Computed values

crystal  case  theory  remark  result
clean tungsten (110) surface  reaction C4H9S* + H2O → BuSH + OH* at a full inhibitor layer of butanethiol (bound by BuSH → C4H9S* + ½ H2; 6.1 per nm²), 1.48 nm² cell  r2SCAN+rVV10  this method missed its lab check on layers' densities and losses  apparent barrier (transition state vs. separated reactants) 0.44 eV; adsorbed-product state energy with respect to the isolated reactants 0.26 eV; ΔE_r for non-interacting reactants going to non-interacting products 1.45 eV; desorption energy of the gaseous by-product 1.19 eV
a-HfO2 with an OH site density of 6.7 sites/nm²  reaction C3H7O* + H2O → iPrOH + OH* at a full inhibitor layer of isopropanol (bound by iPrOH + OH* → C3H7O* + H2O; 5.0 per nm²), 1.19 nm² cell, gas at 10 Pa  transition-state theory on rev-vdW-DF2//r2SCAN+rVV10  r2SCAN+rVV10 missed its lab check on layers' densities and losses; an unconfirmed saddle; one patch of a glass that a learned potential made; the top comes before the co-reactant splits; with estimated vibrations  activation energy of the reaction from the adsorbed state, from the local Arrhenius slope at 250 °C 0.91 eV; decadic logarithm of the rate coefficient in s⁻¹ for reaction out of the adsorbed state at 250 °C 6.7; log10 of the probability of reaction per gas-surface collision at 250 °C -3.8
bare Ru(0001)  reaction [C4H9S]* + Ru(acac)2(CO)2 → [C4H9S]Ru(acac)2(CO)* + CO (Ru(acac)2(CO)2 = bis(acetylacetonato)dicarbonylruthenium) at a full inhibitor layer of butanethiol (bound by BuSH → C4H9S* + ½ H2; 5.7 per nm²), less one molecule per cell,, 1.57 nm² cell  rev-vdW-DF2//r2SCAN+rVV10  not checked against measurements; from a constrained structure, not a true saddle  apparent barrier (transition state vs. separated reactants) 4.46 eV; barrier height measured from the adsorbed state 5.14 eV
a-SiO2 with an OH site density of 4.1 sites/nm²  reaction O-[C3H9Si]* + AlHMe2 → O-AlHMe* + [C3H9Si]Me (AlHMe2 = hydridodimethylaluminium) at a full inhibitor layer of (dimethylamino)trimethylsilane (bound by SiMe3(NMe2) + H* → SiC3H9* + C2H7N; 2.8 per nm²), less one molecule per cell,, 1.45 nm² cell, gas at 10 Pa  transition-state theory on HSE06-D3(BJ)//r2SCAN+rVV10  not checked against measurements; one patch of a glass that a learned potential made; the slab has a lower form; with estimated vibrations  log10 of the net turnover frequency in s⁻¹ at 150 °C, neglecting competing reactions -10.9; log10 of the net turnover frequency in s⁻¹ at 250 °C, neglecting competing reactions -9.1; log10 of the net turnover frequency in s⁻¹ at 350 °C, neglecting competing reactions -7.9